DFT results

Compound, Symmetry, System, Method, Theoretical band gap [eV], observed
Co2Ni3CuAl6, "Pmm2, orthorhombic", -, PBE, 0.00, -
α-quartz SiO2, P3221, "(0001) surface, 9.2 Å film", HSE06@PBE, 5.50, "bulk SiO2 (hexagonal, P3121): band gap 8.9 eV (direct)"
(100) BaCoNiAs2 surface, "I-4m2, tetragonal", slab thickness = 4.0 Å, PBEsol, 0.00, -
indium metal, "I-43d, cubic", -, r2SCAN, 0.00, "In (I4/mmm): band gap 0 eV (a metal, no gap)"
Ga4Al2P3Sb3, "Cm, monoclinic", -, GW (G₀W₀@PBE), 0.72, -
(10-10) LaNiZn surface, "P-62m, hexagonal", slab thickness = 18.5 Å, PBE, 0.00, -
(001) GeSi2 surface, "C2/m, monoclinic", 4.5-Å-thick slab passivated with hydrogen, PBE, 1.73, -
Tl3Al3Se5Te, Cm, -, r²SCAN+D4, 1.18, -